compound  space group  method  remark  result
Pd3Ni3Cu2AuIn3  P-1  SevenNet-0 (machine-learned potential)  doubtful: it relaxed to a cell whose proportions differ from the given one's by over 8%  polycrystalline shear wave velocity 1.583 km/s; Debye temperature from elastic constants 216.2 K
monoclinic ordered Mo0.5W0.5S3  C2/m  HISS  -  polycrystalline shear wave velocity 3.386 km/s; Debye temperature from elastic constants 420.1 K
monoclinic CGe2Pb2Si3  C2  PET-MAD-S 1.6 (machine-learned potential)  -  polycrystalline shear wave velocity 2.573 km/s; Debye temperature from elastic constants 304.5 K
TaVNb2W2C6  Amm2  DFT-PBEsol  -  polycrystalline shear wave velocity 4.350 km/s; Debye temperature from elastic constants 658.1 K
monoclinic Sr2AgAuO4  C2/m  DFT-HSE06  -  polycrystalline shear wave velocity 2.217 km/s; Debye temperature from elastic constants 295.6 K
monoclinic Cu2ZnGeS3Te  Cm  HISS+SOC  -  polycrystalline shear wave velocity 2.640 km/s; Debye temperature from elastic constants 320.3 K
rhombohedral V3Mo3Ni2  R32  DFT-r2SCAN  doubtful  polycrystalline shear wave velocity 3.559 km/s; Debye temperature from elastic constants 497.6 K
triclinic MgCdPbSiPAs3  P1  SevenNet-0 (machine-learned potential)  -  polycrystalline shear wave velocity 1.466 km/s; Debye temperature from elastic constants 164.4 K
monoclinic ordered NaSi0.5Ge0.5H3  Pm  DFT-PBEsol  -  polycrystalline shear wave velocity 2.224 km/s; Debye temperature from elastic constants 314.4 K
monoclinic ordered Cd0.8Hg0.2S0.2Se0.2Te0.6  Cm  SevenNet-0 (machine-learned potential)  -  polycrystalline shear wave velocity 1.297 km/s; Debye temperature from elastic constants 135.9 K
orthorhombic HfSn2GeO8  Cmmm  DFT-r2SCAN  -  polycrystalline shear wave velocity 3.821 km/s; Debye temperature from elastic constants 562.2 K
Sr3Ca3GeO8  C2/m  DFT-PBEsol  -  polycrystalline shear wave velocity 3.819 km/s; Debye temperature from elastic constants 510.3 K
FePt4  I4/m  DFT-PBEsol  -  polycrystalline shear wave velocity 2.125 km/s; Debye temperature from elastic constants 291.9 K
triclinic ordered TaSb0.25As1.75  P1  PET-MAD-S 1.6 (machine-learned potential)  -  polycrystalline shear wave velocity 2.774 km/s; Debye temperature from elastic constants 344.4 K
monoclinic SrCa2PbTeSe3  Pm  PET-MAD-S 1.6 (machine-learned potential)  -  polycrystalline shear wave velocity 2.341 km/s; Debye temperature from elastic constants 249.6 K
tetragonal NbZn2  I4/mmm  HSE03  -  polycrystalline shear wave velocity 2.875 km/s; Debye temperature from elastic constants 382.6 K
orthorhombic KLi2Bi  Pmmn  DFT-PBEsol  -  polycrystalline shear wave velocity 1.669 km/s; Debye temperature from elastic constants 180.7 K
rhombohedral PdPt3As8  R-3  PET-OMAD-S (machine-learned potential)  -  polycrystalline shear wave velocity 2.681 km/s; Debye temperature from elastic constants 339.6 K
tetragonal KVF2Cl2  P4/mmm  DFT-PBEsol  -  polycrystalline shear wave velocity 3.092 km/s; Debye temperature from elastic constants 379.5 K
tetragonal Ni5PdSn2  I4/mmm  PET-OMAD-S (machine-learned potential)  -  polycrystalline shear wave velocity 2.789 km/s; Debye temperature from elastic constants 394.6 K
monoclinic ordered HgMo0.5W0.5O4  C2  DFT-PBEsol  -  polycrystalline shear wave velocity 1.996 km/s; Debye temperature from elastic constants 278.4 K; hole effective mass (harmonic mean over directions) 1.540 m_0
monoclinic MgBe3O4  Cm  PET-OMAD-S (machine-learned potential)  -  polycrystalline shear wave velocity 5.365 km/s; Debye temperature from elastic constants 887.2 K
Na4Ni3Pd3  Cm  DFT-r2SCAN  doubtful  polycrystalline shear wave velocity 2.030 km/s; Debye temperature from elastic constants 254.6 K
tetragonal ordered TiPtSi0.5Ge0.5  P-4m2  PET-OMAD-S (machine-learned potential)  -  polycrystalline shear wave velocity 2.580 km/s; Debye temperature from elastic constants 335.3 K